Q: What does LDA give for Cd₈SeS₃Te₄ in Pm (remark: doubtful: it includes the strain energy of another functional's geometry)?
A: The Cd₂SeTe–Cd₂STe mixing energy (R3m endmembers as reference) is 0.646 meV/atom.